Calculated properties

Formula, Space group, Case, Method, Remark, Result
Ag₂Nb₃ (110) surface, I4/mmm, film thickness 4.7 Å, HSE06, doubtful: it includes the strain energy of another functional's geometry, surface energy 1.7 J/m²
PdBaSi₃, I4mm, "substitutional antimony impurity at the silicon site (Sb_Si) (5-fold site), 1 of 15 replaced", HSE12s, -, DOS within ~0.4 eV of E_F 0.292 states/eV per atom
PtNbGe (010) surface, P2₁/m, film thickness 3.9 Å, r2SCAN, -, surface energy 1.7 J/m²
TaBa₂N₃, C2/c, -, LDA, -, calculated maximum gap around the Fermi energy 1.982 eV; calculated electronic gap between occupied and empty levels 1.982 eV